First-principles data

Crystal; Symmetry; Case; Functional; Remark; Result
bilayer of a-SiO₂ on top of a-InGaZnO₄; -; "In atom (bonded to 6 O at 2.11 to 2.26 Å; 2.5 Å from the defect's centre; 6.5 Å into the amorphous InGaZnO4 from the interface) at an O vacancy with added H (charge +3; 6.3 Å into the amorphous InGaZnO4 from the interface) in a stack"; HSE06 ΔSCF; "atoms' shifts narrowly missed their lab check; one small model of the interface; includes a wider rearrangement of the stack; atoms move off their sites; the passivant doesn't stay bonded at the defect"; core-level In 3d binding-energy shift (relative to the mean line inside the amorphous InGaZnO4 without the defect) 0.92 eV
F atom transfer from adsorbed SiFI3 to the Si-terminated (112) surface of tetragonal MoSi2, leaving SiI3*; -; -; harmonic transition-state theory on r²SCAN+rVV10//rev-vdW-DF2; "the same calculation in rev-vdW-DF2 missed its lab check on barriers; the path may rise further; a lower path, on which other bonds change too, may exist; the barrier may be far too high, as the path may not begin at the reactant's lowest pose; only an estimate, as no saddle converged"; "log10 of the backward rate constant in s⁻¹ (300 °C, per site at unit coverages) -9.1; log10 of the reaction probability per collision from the gas (300 °C) -6.9"
bixbyite In₂O₃; -; Ag interstitial; r²SCAN; "the spin is unsure; a lower state may be missing"; "unpaired electrons (charge +3) 2; unpaired electrons (charge +2) 1; unpaired electrons (charge +1) 0.0; local moment on the Ag atom (charge +3, in its PAW sphere) 0.49 μB; local moment on the Ag atom (charge +2, in its PAW sphere) 0.28 μB"
Al₇BN₈; Cm; P dopant on an Al site, an ordered alloy, on the 4b site with 4 N neighbours at a mean 1.88 Å, in the growth that favours it most, with chemical potentials relative to the elements of 0 eV for P and -2.23 eV for Al; r²SCAN with HSE06 band edges; "a lower state may be missing; the host itself is unstable; the chemical potentials are unsure; not checked against measurements"; "formation energy with Fermi level at valence band top (charge +2) -5.30 eV; formation energy with Fermi level in mid gap -0.22 eV"